First-principles data

Calculations on MnLiP2S6 (C2, no. 5) with DFT-HSE06 yield a calculated band gap of 0.8 eV.